tetragonal HgCoC4N4S4 (space group I-4)
functional: r²SCAN
calculated widest gap near the Fermi level: 1.865 eV
calculated gap between filled and empty levels: 1.865 eV

monoclinic ordered Zr0.5Ti0.5S2 (space group C2/m), Se_S center (next to 2 Ti and 1 Zr), 1 out of 24
functional: DD-PBE0
calculated widest gap near the Fermi level: 0.777 eV
calculated gap between filled and empty levels: 0.777 eV

monoclinic Cu2B2SSe3 (space group C2), As_S center, 1 out of 4
functional: LDA
remark: doubtful: the moment doesn't fit the electron count, so bands are partly filled on this k-mesh
calculated widest gap near the Fermi level: 1.190 eV
calculated gap between filled and empty levels: 0.000 eV

tetragonal Sr4PBiO (space group I4mm)
functional: HSE
calculated widest gap near the Fermi level: 1.689 eV
calculated gap between filled and empty levels: 1.689 eV

SrCa2TeO6 (space group R-3), neutral Sr-on-Ca antisite, 40-atom cell
functional: HSE
calculated widest gap near the Fermi level: 5.200 eV
calculated gap between filled and empty levels: 5.200 eV

MgHgZnS3 (space group P3m1), neutral Zn vacancy (site 2 of 2), 48-atom cell
functional: HSE
calculated widest gap near the Fermi level: 1.693 eV
net spin moment of the cell: 2 μB
largest spin moment on one atom: 0.320 μB

LiSr3NbO6 (space group R-3c), Na substituting for Li, 1 in 4
functional: RS-DDH
calculated widest gap near the Fermi level: 5.547 eV
calculated gap between filled and empty levels: 5.547 eV

monoclinic PbSnS2 (space group C2/m), V_Sn^0 center (site 3 of 3), 48 atoms per supercell
functional: HSE
remark: doubtful: the cells may differ in a second way, such as a distortion that only some of them made, so their differences needn't come from the stated change
calculated widest gap near the Fermi level: 0.239 eV
calculated gap between filled and empty levels: 0.022 eV
measured: undoped PbSnS2 (Pnma): optical gap = 1.05 eV